Simulation summary

Task: estimate the PBEsol on r²SCAN geometries result for the ISF lying in the (111) plane of gallium(III) arsenide (GaAs) [F-43m, cubic] (under 2% compressive biaxial strain in the plane).
Answer: step in an electron's potential energy across the fault (going towards the cation face) -0.013 eV

Task: estimate the HSE06 on r²SCAN geometries result for the (0001) intrinsic stacking fault with ...ABABCACA... stacking in indium(III) nitride (InN) [P6₃mc, hexagonal].
Answer: step in an electron's potential energy across the fault (going towards the cation face) -0.228 eV

Task: estimate the HSE06 on r²SCAN geometries result for the stacking fault (2,3) on (0001) in SiC [P63mc] (6H polytype, Zhdanov numbers counted towards the Si face).
Answer: step in an electron's potential energy across the fault (going towards the cation face) 0.045 eV

Q: What does PBEsol on r²SCAN geometries give for the coherent twin boundary with (111) as the twin plane in boron arsenide (BAs) [F-43m, cubic] (a rotation twin, under 2% compressive biaxial strain in the plane)?
A: The step in an electron's potential energy across the fault (going towards the cation face) is -0.018 eV.

Task: estimate the HSE06 on r²SCAN geometries result for the inclusion of four hexagonally stacked layers on (111) in ZnTe [F-43m] (both faces together).
Answer: step in an electron's potential energy across the fault (going towards the cation face) -0.028 eV

Q: What does PBEsol on r²SCAN geometries give for the extrinsic stacking fault on (111) in ZnS [F-43m]?
A: The step in an electron's potential energy across the fault (going towards the cation face) is 0.016 eV.

Q: What does HSE06 on r²SCAN geometries give for the ISF lying in the (111) plane of gallium(III) nitride (GaN) [F-43m, cubic]?
A: The step in an electron's potential energy across the fault (going towards the cation face) is 0.191 eV.

Q: What does LDA on r²SCAN geometries give for the I1 stacking fault on (0001) in aluminum nitride (AlN) [P6₃mc, hexagonal]?
A: The step in an electron's potential energy across the fault (going towards the cation face) is -0.282 eV.

Task: estimate the PBEsol on r²SCAN geometries result for the extrinsic stacking fault on (111) in CdS [F-43m].
Answer: step in an electron's potential energy across the fault (going towards the cation face) 0.066 eV

Task: estimate the HSE06 on r²SCAN geometries result for the I3 (T2) stacking fault on (0001) in CdSe [P63mc].
Answer: step in an electron's potential energy across the fault (going towards the cation face) -0.056 eV

Q: What does LDA on r²SCAN geometries give for the (0001) intrinsic stacking fault with ...ABABCACA... stacking in beryllia (BeO) [P6₃mc, hexagonal] (under 2% compressive biaxial strain in the plane)?
A: The step in an electron's potential energy across the fault (going towards the cation face) is -0.213 eV.

Q: What does LDA on r²SCAN geometries give for the extrinsic SF on (111) in aluminium phosphide (AlP) [F-43m, cubic]?
A: The step in an electron's potential energy across the fault (going towards the cation face) is 0.060 eV.